DFT results

formula; space group; theory; remark; result
orthorhombic strontium gallium silicide (Sr2Ga3Si); Fmmm; DFT (r2SCAN); -; "44 component of the elastic stiffness tensor in Voigt notation 34.4 GPa; 55 component of the elastic stiffness tensor in Voigt notation 60.4 GPa; 66 component of the elastic stiffness tensor in Voigt notation 34.5 GPa"
orthorhombic molybdenum nickel phosphide (Mo2Ni6P3); Pmmn; DFT (r2SCAN); -; "44 component of the elastic stiffness tensor in Voigt notation 67.3 GPa; 55 component of the elastic stiffness tensor in Voigt notation 121 GPa; 66 component of the elastic stiffness tensor in Voigt notation 104 GPa"
monoclinic Ba-Ca-Ni compound BaCaNi; P2_1/m; r2SCAN+rVV10; elastically unstable; "44 component of the elastic stiffness tensor in Voigt notation -0.9 GPa; 55 component of the elastic stiffness tensor in Voigt notation 11.0 GPa; 66 component of the elastic stiffness tensor in Voigt notation 17.9 GPa; 15 component of the elastic stiffness tensor in Voigt notation -2.0 GPa; 25 component of the elastic stiffness tensor in Voigt notation 1.9 GPa; 35 component of the elastic stiffness tensor in Voigt notation -1.0 GPa"
La4In; P21/c; DFT (r2SCAN); -; 46 component of the elastic stiffness tensor in Voigt notation -9.8 GPa
C13H10ClNO; P-1; r2SCAN+rVV10; -; "44 component of the elastic stiffness tensor in Voigt notation 7.5 GPa; 55 component of the elastic stiffness tensor in Voigt notation 9.1 GPa; 66 component of the elastic stiffness tensor in Voigt notation 9.0 GPa; 14 component of the elastic stiffness tensor in Voigt notation 1.3 GPa; 15 component of the elastic stiffness tensor in Voigt notation -1.1 GPa; 16 component of the elastic stiffness tensor in Voigt notation 0.7 GPa"
tetragonal yttrium tin antimonide (Y4Sn2Sb); I-42d; DFT (r2SCAN); -; "11 component of the elastic stiffness tensor in Voigt notation 124 GPa; 12 component of the elastic stiffness tensor in Voigt notation 40.9 GPa; 13 component of the elastic stiffness tensor in Voigt notation 33.7 GPa; 33 component of the elastic stiffness tensor in Voigt notation 124 GPa; 44 component of the elastic stiffness tensor in Voigt notation 28.6 GPa; 66 component of the elastic stiffness tensor in Voigt notation 31.5 GPa"
monoclinic Zr-Mn-Fe compound Zr2Mn3Fe; C2; DFT (r2SCAN); -; 46 component of the elastic stiffness tensor in Voigt notation 6.3 GPa
monoclinic titanium selenide (Ti45Se16); C2/m; DFT (r2SCAN); -; "44 component of the elastic stiffness tensor in Voigt notation 87.2 GPa; 55 component of the elastic stiffness tensor in Voigt notation 61.0 GPa; 66 component of the elastic stiffness tensor in Voigt notation 88.4 GPa; 15 component of the elastic stiffness tensor in Voigt notation 6.2 GPa; 25 component of the elastic stiffness tensor in Voigt notation 2.9 GPa; 35 component of the elastic stiffness tensor in Voigt notation -2.4 GPa"